Relaxed structures from a DFT study of Al(dmap)(CH3)2 adsorbed on Al/Cu-terminated θ-CuAl2(101)

They can include metastable forms and reference structures, such as a clean host or a free molecule. Learned potentials proposed many of the starting structures, and made any amorphous part.

A slab (Al65C7Cu32H18NO), relaxed in rev-vdW-DF2 with the first 40 atoms held:
124
Lattice="14.366 0 0 -5.9777 13.0633 0 0 0 25" pbc="T T F"
Al 4.841 0.175 6
Al 9.481 1.808 6
Al -0.245 3.441 6
Al 4.395 5.074 6
Al 9.035 6.707 6
Al -0.691 8.339 6
Al 3.949 9.972 6
Al 8.589 11.605 6
Cu 0.677 1.055 6.348
Cu 5.317 2.688 6.348
Cu 9.958 4.321 6.348
Cu 0.232 5.954 6.348
Cu 4.872 7.587 6.348
Cu 9.512 9.22 6.348
Cu -0.214 10.852 6.348
Cu 4.426 12.485 6.348
Al 12.49 0.901 6.696
Al 2.764 2.534 6.696
Al 7.404 4.167 6.696
Al -2.322 5.8 6.696
Al 2.318 7.433 6.696
Al 6.958 9.066 6.696
Al -2.768 10.699 6.696
Al 1.872 12.332 6.696
Al 7.045 1.556 7.896
Al 11.685 3.189 7.896
Al 1.959 4.822 7.896
Al 6.599 6.455 7.896
Al -3.127 8.088 7.896
Al 1.513 9.721 7.896
Al 6.153 11.353 7.896
Al -3.573 12.986 7.896
Cu 4.492 1.402 8.244
Cu 9.132 3.035 8.244
Cu -0.594 4.668 8.244
Cu 4.046 6.301 8.244
Cu 8.686 7.934 8.244
Cu -1.04 9.567 8.244
Cu 3.6 11.2 8.244
Cu 8.24 12.833 8.244
Al 10.034 0.635 8.596
Al 0.322 2.285 8.583
Al 4.947 3.907 8.588
Al 9.592 5.542 8.587
Al -0.132 7.174 8.585
Al 4.492 8.808 8.58
Al 9.135 10.45 8.587
Al -0.578 12.075 8.582
Al 12.474 0.885 9.727
Al 6.934 9.004 9.726
Al 2.746 2.485 9.768
Al 7.383 4.115 9.759
Al -2.335 5.754 9.76
Al 2.298 7.379 9.77
Al -2.786 10.649 9.751
Al 1.85 12.277 9.759
Cu 3.64 0.096 10.141
Cu -1.442 3.371 10.133
Cu 3.186 4.991 10.149
Cu 7.831 6.618 10.144
Cu -1.89 8.258 10.146
Cu 2.74 9.89 10.147
Cu 8.278 1.731 10.153
Cu 7.381 11.567 10.203
Al 5.721 1.524 10.502
Al 10.367 3.178 10.495
Al 0.637 4.785 10.511
Al 5.274 6.413 10.508
Al 9.933 8.019 10.497
Al 0.191 9.686 10.508
Al 4.826 11.322 10.526
Al -4.888 12.98 10.509
Al 10.009 0.592 11.594
Al 4.871 3.841 11.65
Al -0.204 7.109 11.649
Al 4.428 8.735 11.635
Al 9.104 10.349 11.557
Al -0.649 12.015 11.642
Al 0.216 2.217 11.687
Al 9.518 5.479 11.662
Cu 7.443 0.342 12.022
Cu 12.071 2.008 12.001
Cu 2.339 3.61 12.041
Cu 6.984 5.238 12.034
Cu -2.731 6.872 12.038
Cu 1.902 8.506 12.043
Cu 6.549 10.103 11.956
Cu -3.174 11.773 12.018
Al 2.774 1.219 12.345
Al 7.385 2.848 12.338
Al 12.063 4.485 12.348
Al 6.958 7.734 12.336
Al -2.764 9.38 12.335
Al 1.86 11.01 12.339
Al 2.314 6.112 12.354
Al 6.578 12.721 12.402
H -5.075 11.728 14.093
O 6.717 12.621 14.283
H 9.272 0.795 14.44
H 7.094 10.592 14.419
H 9.979 2.414 14.55
H 4.7 11.034 14.671
C 9.934 1.432 15.047
C 7.333 11.502 15.004
C 8.834 11.681 15.093
Al 11.73 0.725 15.395
H 9.288 10.828 15.623
H -5.281 12.61 15.628
C 4.379 11.194 15.71
H 3.404 11.698 15.701
H -0.892 2.535 15.811
H 9.426 1.592 16.019
H 4.283 10.215 16.209
C 6.708 11.409 16.408
N 5.367 12.04 16.429
C 12.985 1.794 16.467
H 6.648 10.354 16.73
H 13.797 1.233 16.956
H 7.333 11.954 17.131
H 12.464 2.371 17.25
C 4.916 12.271 17.818
H 3.936 12.765 17.799
H 5.636 12.921 18.332
H 4.828 11.317 18.364

A slab (Al65C7Cu32H18NO), relaxed in rev-vdW-DF2 with the first 40 atoms held:
124
Lattice="14.366 0 0 -5.9777 13.0633 0 0 0 25" pbc="T T F"
Al 4.841 0.175 6
Al 9.481 1.808 6
Al -0.245 3.441 6
Al 4.395 5.074 6
Al 9.035 6.707 6
Al -0.691 8.339 6
Al 3.949 9.972 6
Al 8.589 11.605 6
Cu 0.677 1.055 6.348
Cu 5.317 2.688 6.348
Cu 9.958 4.321 6.348
Cu 0.232 5.954 6.348
Cu 4.872 7.587 6.348
Cu 9.512 9.22 6.348
Cu -0.214 10.852 6.348
Cu 4.426 12.485 6.348
Al 12.49 0.901 6.696
Al 2.764 2.534 6.696
Al 7.404 4.167 6.696
Al -2.322 5.8 6.696
Al 2.318 7.433 6.696
Al 6.958 9.066 6.696
Al -2.768 10.699 6.696
Al 1.872 12.332 6.696
Al 7.045 1.556 7.896
Al 11.685 3.189 7.896
Al 1.959 4.822 7.896
Al 6.599 6.455 7.896
Al -3.127 8.088 7.896
Al 1.513 9.721 7.896
Al 6.153 11.353 7.896
Al -3.573 12.986 7.896
Cu 4.492 1.402 8.244
Cu 9.132 3.035 8.244
Cu -0.594 4.668 8.244
Cu 4.046 6.301 8.244
Cu 8.686 7.934 8.244
Cu -1.04 9.567 8.244
Cu 3.6 11.2 8.244
Cu 8.24 12.833 8.244
Al 10.034 0.635 8.595
Al 0.323 2.285 8.582
Al 4.947 3.907 8.588
Al 9.591 5.542 8.587
Al -0.132 7.175 8.585
Al 4.491 8.808 8.58
Al 9.135 10.45 8.587
Al -0.579 12.075 8.582
Al 12.474 0.886 9.726
Al 6.934 9.005 9.726
Al 2.746 2.484 9.77
Al 7.382 4.115 9.758
Al -2.335 5.755 9.759
Al 2.297 7.379 9.77
Al -2.786 10.649 9.752
Al 1.849 12.277 9.759
Cu 3.638 0.096 10.142
Cu -1.442 3.371 10.132
Cu 3.186 4.991 10.149
Cu 7.83 6.618 10.144
Cu -1.891 8.258 10.146
Cu 2.74 9.89 10.147
Cu 8.276 1.732 10.153
Cu 7.38 11.567 10.203
Al 5.72 1.524 10.502
Al 10.367 3.179 10.495
Al 0.637 4.785 10.511
Al 5.274 6.413 10.508
Al 9.932 8.02 10.497
Al 0.19 9.687 10.509
Al 4.825 11.321 10.526
Al -4.889 12.98 10.51
Al 10.007 0.592 11.591
Al 4.87 3.842 11.649
Al -0.205 7.109 11.649
Al 4.427 8.735 11.636
Al 9.102 10.35 11.56
Al -0.65 12.015 11.642
Al 0.214 2.217 11.687
Al 9.518 5.479 11.662
Cu 7.442 0.342 12.023
Cu 12.071 2.009 12
Cu 2.338 3.609 12.042
Cu 6.985 5.238 12.034
Cu -2.732 6.873 12.037
Cu 1.901 8.506 12.043
Cu 6.547 10.103 11.957
Cu -3.176 11.774 12.021
Al 2.768 1.217 12.349
Al 7.382 2.848 12.337
Al 12.067 4.487 12.344
Al 6.959 7.735 12.336
Al -2.765 9.38 12.335
Al 1.858 11.01 12.34
Al 2.314 6.112 12.355
Al 6.57 12.719 12.399
H -5.151 11.608 14.108
O 6.687 12.634 14.28
H 9.27 0.932 14.427
H 10.025 2.532 14.503
H 6.962 10.591 14.461
H 4.602 11.142 14.698
C 9.957 1.56 15.017
C 7.248 11.501 15.024
C 8.756 11.607 15.108
Al 11.738 0.805 15.355
H -5.312 12.533 15.621
H -0.815 2.557 15.72
H 9.166 10.744 15.658
C 4.289 11.334 15.733
H 3.334 11.874 15.714
H 9.466 1.749 15.992
H 4.158 10.37 16.253
C 13.035 1.853 16.396
C 6.624 11.476 16.431
N 5.308 12.158 16.434
H 6.525 10.434 16.786
H -0.539 1.273 16.897
H 7.271 12.018 17.135
H 12.541 2.47 17.166
C 4.866 12.44 17.815
H 3.904 12.967 17.782
H 11.586 0.015 18.314
H 4.744 11.504 18.386

A slab (Al65C7Cu32H18NO), relaxed in rev-vdW-DF2 with the first 40 atoms held:
124
Lattice="14.366 0 0 -5.9777 13.0633 0 0 0 25" pbc="T T F"
Al 4.841 0.175 6
Al 9.481 1.808 6
Al -0.245 3.441 6
Al 4.395 5.074 6
Al 9.035 6.707 6
Al -0.691 8.339 6
Al 3.949 9.972 6
Al 8.589 11.605 6
Cu 0.677 1.055 6.348
Cu 5.317 2.688 6.348
Cu 9.958 4.321 6.348
Cu 0.232 5.954 6.348
Cu 4.872 7.587 6.348
Cu 9.512 9.22 6.348
Cu -0.214 10.852 6.348
Cu 4.426 12.485 6.348
Al 12.49 0.901 6.696
Al 2.764 2.534 6.696
Al 7.404 4.167 6.696
Al -2.322 5.8 6.696
Al 2.318 7.433 6.696
Al 6.958 9.066 6.696
Al -2.768 10.699 6.696
Al 1.872 12.332 6.696
Al 7.045 1.556 7.896
Al 11.685 3.189 7.896
Al 1.959 4.822 7.896
Al 6.599 6.455 7.896
Al -3.127 8.088 7.896
Al 1.513 9.721 7.896
Al 6.153 11.353 7.896
Al -3.573 12.986 7.896
Cu 4.492 1.402 8.244
Cu 9.132 3.035 8.244
Cu -0.594 4.668 8.244
Cu 4.046 6.301 8.244
Cu 8.686 7.934 8.244
Cu -1.04 9.567 8.244
Cu 3.6 11.2 8.244
Cu 8.24 12.833 8.244
Al 10.038 0.641 8.59
Al 0.309 2.275 8.587
Al 4.949 3.91 8.583
Al 9.575 5.545 8.579
Al -0.146 7.184 8.587
Al 4.508 8.808 8.579
Al 9.144 10.429 8.607
Al -0.573 12.082 8.584
Al -2.345 5.736 9.719
Al -2.785 10.688 9.728
Al 12.474 0.843 9.767
Al 2.747 2.492 9.761
Al 7.381 4.111 9.764
Al 2.3 7.385 9.756
Al 6.934 9.016 9.76
Al 1.855 12.285 9.76
Cu 3.64 0.114 10.133
Cu 8.275 1.723 10.147
Cu -1.452 3.35 10.145
Cu 3.191 4.994 10.148
Cu 2.75 9.89 10.136
Cu 7.825 6.629 10.152
Cu -1.904 8.303 10.206
Cu 7.391 11.522 10.152
Al 5.725 1.528 10.506
Al 10.366 3.129 10.504
Al 0.649 4.753 10.497
Al 5.269 6.422 10.5
Al 9.906 8.074 10.533
Al 0.201 9.71 10.505
Al 4.839 11.315 10.506
Al -4.895 12.978 10.492
Al -0.173 7.084 11.543
Al 4.876 3.843 11.649
Al 9.514 5.455 11.606
Al 4.433 8.749 11.643
Al -0.665 12.018 11.648
Al 9.962 0.566 11.653
Al 0.235 2.216 11.663
Al 9.103 10.405 11.671
Cu 7.427 0.347 12.038
Cu 12.073 1.96 12.039
Cu 2.349 3.613 12.041
Cu 6.981 5.238 12.031
Cu -2.73 6.824 11.951
Cu 1.909 8.513 12.03
Cu 6.556 10.138 12.037
Cu -3.195 11.826 11.999
Al 12.03 4.454 12.331
Al 2.312 6.117 12.344
Al 6.913 7.737 12.331
Al 1.919 11.027 12.321
Al 2.776 1.23 12.353
Al 7.4 2.848 12.354
Al -2.697 9.479 12.368
Al 6.527 12.638 12.351
H -0.314 8.915 13.735
O -2.326 9.226 14.207
H 9.503 7.058 14.309
C -0.936 9.049 14.643
H -1.036 6.92 14.653
H 8.515 8.486 14.675
H -0.472 11.151 14.701
C 9.298 7.821 15.078
H 11.479 5.914 15.405
C -0.909 7.723 15.397
C -0.436 10.282 15.375
Al -3.512 8.885 15.6
H 0.613 10.132 15.675
H 8.847 7.304 15.944
H 0.051 7.564 15.916
H -4.296 11.208 16.237
H -1.034 10.526 16.262
C -2.543 6.213 16.404
N -2.054 7.619 16.366
H -1.731 5.539 16.725
C -3.807 10.402 16.813
H 10.986 6.137 17.11
H -2.926 10.854 17.292
H -4.512 10.128 17.616
C -1.636 8.012 17.736
H -1.219 9.023 17.729
H -0.877 7.307 18.113
H -2.509 7.995 18.402

A slab (Al65C7Cu32H18NO), relaxed in rev-vdW-DF2 with the first 40 atoms held:
124
Lattice="14.366 0 0 -5.9777 13.0633 0 0 0 25" pbc="T T F"
Al 4.841 0.175 6
Al 9.481 1.808 6
Al -0.245 3.441 6
Al 4.395 5.074 6
Al 9.035 6.707 6
Al -0.691 8.339 6
Al 3.949 9.972 6
Al 8.589 11.605 6
Cu 0.677 1.055 6.348
Cu 5.317 2.688 6.348
Cu 9.958 4.321 6.348
Cu 0.232 5.954 6.348
Cu 4.872 7.587 6.348
Cu 9.512 9.22 6.348
Cu -0.214 10.852 6.348
Cu 4.426 12.485 6.348
Al 12.49 0.901 6.696
Al 2.764 2.534 6.696
Al 7.404 4.167 6.696
Al -2.322 5.8 6.696
Al 2.318 7.433 6.696
Al 6.958 9.066 6.696
Al -2.768 10.699 6.696
Al 1.872 12.332 6.696
Al 7.045 1.556 7.896
Al 11.685 3.189 7.896
Al 1.959 4.822 7.896
Al 6.599 6.455 7.896
Al -3.127 8.088 7.896
Al 1.513 9.721 7.896
Al 6.153 11.353 7.896
Al -3.573 12.986 7.896
Cu 4.492 1.402 8.244
Cu 9.132 3.035 8.244
Cu -0.594 4.668 8.244
Cu 4.046 6.301 8.244
Cu 8.686 7.934 8.244
Cu -1.04 9.567 8.244
Cu 3.6 11.2 8.244
Cu 8.24 12.833 8.244
Al 10.035 0.634 8.603
Al 0.319 2.286 8.579
Al 4.951 3.907 8.59
Al 9.591 5.542 8.585
Al -0.136 7.176 8.585
Al 4.485 8.807 8.576
Al 9.137 10.448 8.595
Al -0.578 12.074 8.584
Al 12.474 0.887 9.729
Al 6.934 8.996 9.71
Al 2.746 2.485 9.755
Al 7.387 4.11 9.763
Al -2.338 5.758 9.76
Al 2.294 7.378 9.767
Al -2.786 10.652 9.765
Al 1.848 12.28 9.768
Cu 3.64 0.09 10.139
Cu 8.274 1.726 10.148
Cu -1.447 3.376 10.138
Cu 3.188 4.99 10.144
Cu 7.832 6.615 10.142
Cu -1.896 8.262 10.15
Cu 2.738 9.896 10.152
Cu 7.378 11.567 10.199
Al 5.724 1.521 10.507
Al 10.366 3.171 10.489
Al 0.636 4.792 10.51
Al 5.283 6.389 10.498
Al 9.918 8.047 10.507
Al 0.187 9.688 10.505
Al 4.815 11.341 10.53
Al -4.879 12.962 10.507
Al 0.232 2.204 11.623
Al 4.434 8.711 11.586
Al 9.091 10.375 11.618
Al -0.658 12.015 11.649
Al 9.974 0.618 11.655
Al 4.874 3.835 11.654
Al 9.515 5.481 11.652
Al -0.208 7.111 11.65
Cu 6.554 10.085 11.925
Cu 7.437 0.345 12.04
Cu 12.076 2.006 12.005
Cu 2.344 3.61 12.027
Cu 6.988 5.227 12.035
Cu -2.739 6.879 12.037
Cu 1.902 8.506 12.037
Cu -3.182 11.781 12.046
Al 2.802 1.225 12.323
Al 12.031 4.486 12.347
Al 6.949 7.721 12.329
Al -2.77 9.384 12.347
Al 1.83 11.008 12.346
Al 7.415 2.843 12.351
Al 2.314 6.112 12.353
Al 6.509 12.706 12.4
H 4.599 10.72 13.972
O 6.609 12.55 14.279
H 7.024 10.53 14.452
H 0.909 1.93 14.587
H -0.33 3.187 14.701
H -5.312 11.883 14.809
C 4.963 10.869 14.999
C 6.422 11.283 14.996
C 0.035 2.26 15.17
Al 12.969 0.941 15.407
H 4.843 9.912 15.532
H 4.341 11.634 15.487
H 10.653 1.964 15.666
C -5.146 12.124 15.868
H -4.427 12.95 15.923
H 0.406 2.542 16.175
C 11.337 1.461 16.371
H -4.732 11.238 16.379
C 6.944 11.446 16.435
N 7.944 12.536 16.511
H 10.762 0.634 16.82
H 7.373 10.493 16.794
H 6.114 11.721 17.102
H 11.547 2.19 17.172
H 0.526 0.683 17.939
C 8.19 12.922 17.916
H 13.227 0.194 18.373
H 8.594 12.071 18.49
